vanadium tungsten zirconium carbide (VWZr2C4) (space group #166); MACE-MPA-0 (machine-learned potential); single-crystal elastic constant C44 210.5 GPa; Poisson's ratio (Voigt–Reuss–Hill average) 0.267; longitudinal acoustic velocity (polycrystalline average) 7.909 km/s; polycrystalline transverse sound velocity 4.462 km/s; θD from elastic constants 659.3 K
Zr3Bi2Sb (space group Cmcm), -4.5% uniaxial strain along [010]; LDA; DOS near EF (about ±0.4 eV) 0.678 states/eV per atom
iron vanadate-IV; SevenNet-l3i5 (machine-learned potential) (remark: without LO-TO splitting); highest phonon wavenumber at q = 0 (without LO–TO splitting) 753 1/cm
CH3SnNO (space group #62); SCAN+rVV10; computed smallest valence-to-conduction band gap at the same k-point 5.125 eV